Simulation summary

compound & case & method & remark & result \\
\hline
Cl-precovered (3.2 atoms/nm²) Si termination of tetragonal MoSi₂(112) with one H adatom added & lateral cell area: 1.24 nm² & rev-vdW-DF2 & this method missed its lab check on clean surfaces & formation energy (against H2(g)) -0.27 eV; change in adsorption energy from the clean surface (positive if weaker) 0.25 eV \\
zinc-blende Si₀.₅Ge₀.₅ & phosphorus–vacancy complex (P_{Ge}–V_{Si}), an ordered alloy, charge -1, spin 1, about C3v symmetry, nucleus: Ge with 4 Si at 2.40 to 2.42 Å, 4.12 Å from the atom with the most spin, mean of 6 alike & DD-PBE0 on HSE06 geometries & the ground state is unsure; the isotropic part lacks core polarization & isotropic ⁷³Ge hyperfine coupling a -4.33 MHz; axial ⁷³Ge hyperfine coupling b (A∥ = a + 2b) -0.90 MHz \\
a 6-atom Re cluster on W(110) & lowest form found, unreacted with the surface & r²SCAN+rVV10 & this method missed its lab check; the program warned about an electronic state & energy to detach one atom as an isolated adatom 0.63 eV \\
aqueous [MoO2(C4H5O6)(OH)(H2O)] & distorted octahedral, singlet, ligand bound by 1 alcohol OH and 1 carboxyl O, protonated at alcohol O, carboxyl O and coordinated alcohol O; ligand, in any protonation state: L-tartrate & ωB97M-V/SMD//B3LYP-D4 with no outer waters & - & Wiberg bond order from Mo to the ligand's carboxyl O 0.48; Wiberg bond order from Mo to the ligand's alcohol OH 0.17; lowest Wiberg bond order from Mo to oxo 1.76; highest Wiberg bond order from Mo to oxo 1.77; Wiberg bond order from Mo to hydroxide 0.81; Wiberg bond order from Mo to water 0.19 \\
bare Cu(111) slab & tetrakis(dimethylamido)hafnium adsorbed on a full inhibitor layer of 1,2,4-triazole (bound by triazole → C2H2N3* + ½ H2; 5.4 per nm²), less one molecule per cell,, slab cell with a surface area of 1.48 nm² & r²SCAN+rVV10 & a better pose may have been missed; the inhibitors move aside, over an unknown barrier & shortest distance from the molecule's Hf to an inhibitor's N 2.41 Å; height of the precursor's Hf above the undisturbed layer's top heavy atom 1.4 Å; net Bader charge of the adsorbed molecule 0.67 e \\
YF₃(010) & ligand transfer F* + Al(CH3)3 → CH3* + AlF(CH3)2, which hands CH3 to a top Y atom (originally bonded to 8 F), A = 1.66 nm² per surface cell & r²SCAN+rVV10 & the saddle may be that of another motion & zero-point correction to the activation barrier (from the adsorbed state) -0.01 eV; zero-point correction to the transition-state energy (relative to the separated reactants) 0.05 eV \\
polar o-phase (Pca21) ZrO₂ (101) film with 12 layers of metal ions and vacuum on both sides & polar along c, each face carrying 3 H₂O per 37 Å² cell, with 1 H⁺ fewer on the positive face and 1 more on the negative face & r²SCAN+rVV10 & not checked against measurements & effective coordination number in cation layer 7 (counted from the polarization's positive face) 6.8; effective coordination number in cation layer 8 (counted from the polarization's positive face) 6.8; effective coordination number in cation layer 9 (counted from the polarization's positive face) 6.8; effective coordination number in cation layer 10 (counted from the polarization's positive face) 6.7; effective coordination number in cation layer 11 (counted from the polarization's positive face) 6.6; effective coordination number in cation layer 12 (counted from the polarization's positive face) 6.4 \\
Σ43 (335)[1-10] symmetric tilt grain boundary in rock-salt MgO & - & DFT (r2SCAN) & from thin grains and few k-points, so it can be tenths of an eV off; the two grains' band edges are offset, which narrows the gap & highest occupied level relative to the bulk valence band maximum 0.19 eV; lowest empty level relative to the bulk conduction band minimum -1.01 eV \\
Pd(111)/wz-ZnO(0001)/Pd(111) heterostructure under short-circuit conditions & single-domain film of 8 cation layers, sharp interfaces, fcc Pd electrodes strained to the film lattice, layer 1 at the interface P points away from & r²SCAN+rVV10 & not checked against measurements & mean cation Bader charge in cation plane 1 1.26 e; mean cation Bader charge in cation plane 2 1.27 e; mean cation Bader charge in cation plane 3 1.27 e; mean cation Bader charge in cation plane 4 1.27 e; mean cation Bader charge in cation plane 5 1.27 e; mean cation Bader charge in cation plane 6 1.27 e \\
GaAs & carbon at the arsenic position (C_{As}) & DFT (r2SCAN) & - & Bader charge of the C atom (defect charge -1) -1.42 e \\
substitutional S at the Ti site 1.3 Å below the Al-terminated γ-TiAl(110) surface & indices given with respect to the four-atom unit cell & RPBE on rescaled rev-vdW-DF2 geometries & the same calculation in rev-vdW-DF2 missed its lab check on pure metals & substitution energy (S taken from gaseous H2S minus H2, Ti returned to solid Ti) 0.35 eV; segregation energy (from the like site 4.2 Å deep, negative if this site is favored) -0.33 eV \\
amorphous InGaZnO4 of low density (4.75 g/cm³) & Zn atom (bonded to 4 O; 3.84 Å from the defect) at an O vacancy (charge 0; the missing O was bonded to 1 In and 2 Ga; nearest metals In at 1.6 Å, Ga at 1.6 Å, Ga at 2.5 Å, Ga at 3.3 Å and Ga at 3.6 Å) & HSE06 on r²SCAN geometries & such values missed their lab check; a learned potential made the glass; includes a lasting rearrangement of the glass & quadrupole coupling C_Q of ⁶⁷Zn 32.3 MHz \\